* reactant-side complex (gas-phase ligand exchange, MoI$_4$ + Si$_2$H$_6$ → MoHI$_3$ + SiH$_3$SiH$_2$I), triplet spin state: PBE0-D3(BJ)//ωB97X-D3(BJ) (remark: not checked against measurements) 298 K enthalpy referenced to the isolated reactants -13.4 kJ/mol
* reactant complex of the gas-phase oxidative addition Rh(C2H4)(acac) + HCl → RhH(C2H4)(acac)Cl, singlet; acac: acetylacetonate: r2SCAN-D4//ωB97X-D3(BJ) (remark: not checked against measurements) 298 K enthalpy referenced to the isolated reactants -78.5 kJ/mol
* the reactant complex of the gas-phase protolysis TaF5 + CH3CH(CH3)OH → Ta(CH3CH(CH3)O)F4 + HF, singlet: PW6B95-D3(BJ)//ωB97X-D3(BJ) (remark: not checked against measurements) 298 K enthalpy referenced to the isolated reactants -110.8 kJ/mol
* product complex of the gas-phase reaction Si(CH3)3(NHSi(CH3)3) + Si(O)(OSiH3)3 → Si(CH2)(CH3)2(NHSi(CH3)3) + Si(OH)(OSiH3)3, doublet; second reactant: a molecular model of a non-bridging oxygen, which is an Si-O radical; surface modeled: silica: r2SCAN-D4//ωB97X-D3(BJ) (remark: not checked against measurements) 298 K enthalpy referenced to the isolated reactants -131.2 kJ/mol
* reaction intermediate of WOF$_4$ + AlH(CH$_3$)$_2$ → WH(O)F$_3$ + Al(CH$_3$)$_2$F (ligand exchange, gas phase), singlet state, old and new bonds both present: PW6B95-D3(BJ)//ωB97X-D3(BJ) (ωB97X-V for some structures) (remark: not checked against measurements) 298 K enthalpy referenced to the isolated reactants -143.5 kJ/mol
* reaction intermediate of MoO$_2$I$_2$ + BH$_3$ → MoH(O)$_2$I + BH$_2$I (ligand exchange, gas phase), singlet, whose only reacting bonds are the old Mo-I and the new Mo-H, off the path: PBE0-D3(BJ)//ωB97X-D3(BJ) (remark: not checked against measurements) 298 K enthalpy referenced to the isolated reactants -114.0 kJ/mol
* reactant-complex minimum on the gas-phase potential energy surface for the oxidative addition RhCl(CO)$_2$ + CH$_3$CH$_2$I → Rh(C$_2$H$_5$)ClI(CO)$_2$, S = 0: PW6B95-D3(BJ)//ωB97X-D3(BJ) (remark: not checked against measurements) 298 K enthalpy referenced to the isolated reactants -100.8 kJ/mol
* an intermediate of the gas-phase oxidative addition RhCl(PF3) + SiH2Cl2 → RhH(SiHCl2)Cl(PF3), triplet, with both the old and the new bonds: r2SCAN-D4//ωB97X-D3(BJ) (remark: not checked against measurements) 298 K enthalpy referenced to the isolated reactants -73.4 kJ/mol
* the reactant complex of the gas-phase oxidative addition Pt(CH3)2 + NH3 → PtH(CH3)2(NH2), singlet: ωB97M-V//ωB97X-D3(BJ) (remark: not checked against measurements) 298 K enthalpy referenced to the isolated reactants -94.6 kJ/mol
* the product complex of the gas-phase reaction Al(CH3CH(CH3)O)(CH3)2 + Si(OCH3)(OSiH3)3 → Al(CH3O)(CH3)2 + Si(OSiH3)3(OCH(CH3)2), singlet; second reactant: a molecular model of a methoxy group; surface modeled: silica: r2SCAN-D4//ωB97X-D3(BJ) (remark: not checked against measurements) 298 K enthalpy referenced to the isolated reactants -105.9 kJ/mol
* reactant-side complex (gas-phase ligand exchange, IrF$_6$ + BCl$_3$ → IrClF$_5$ + BCl$_2$F), quartet state: r2SCAN-D4//ωB97X-D3(BJ) (remark: not checked against measurements; strong spin-orbit coupling is left out) 298 K enthalpy referenced to the isolated reactants 61.4 kJ/mol
* the reactant complex of the gas-phase abstraction ReF6 + H → ReF5 + HF, triplet: PBE0-D3(BJ)//ωB97X-D3(BJ) (remark: not checked against measurements; strong spin-orbit coupling is left out) 298 K enthalpy referenced to the isolated reactants 0.4 kJ/mol
* reactant complex of the gas-phase reaction MoO2Br2 + Si(OCH3)(OSiH3)3 → MoO2(OSi(OSiH3)3)Br + CH3Br, singlet; second reactant: a molecular model of a methoxy group; surface modeled: silica: PW6B95-D3(BJ)//ωB97X-D3(BJ) (remark: not checked against measurements) 298 K enthalpy referenced to the isolated reactants -54.9 kJ/mol
* an intermediate of the gas-phase ligand exchange Al(CH3CH(CH3)O)(CH3)2 + Zn(C2H5)2 → Al(C2H5)(CH3)2 + Zn(CH3CH(CH3)O)(C2H5), singlet, with both the old and the new bonds: ωB97M-V//ωB97X-D3(BJ) (remark: not checked against measurements) 298 K enthalpy referenced to the isolated reactants -85.8 kJ/mol
* intermediate of the gas-phase protolysis Pt(MeCp)(CH3)3 + HCOOH → Pt(HCOO)(MeCp)(CH3)2 + CH4, total spin 0, its only reacting bonds being the reactant-side Pt-C and the product-side H-C: PW6B95-D3(BJ)//ωB97X-D3(BJ) (remark: not checked against measurements) 298 K enthalpy referenced to the isolated reactants 133.0 kJ/mol
* the product complex of the gas-phase ligand exchange AlH(CH3)2 + Zn(C2H5)2 → Al(C2H5)(CH3)2 + ZnH(C2H5), singlet: PBE0-D3(BJ)//ωB97X-D3(BJ) (remark: not checked against measurements) 298 K enthalpy referenced to the isolated reactants -93.9 kJ/mol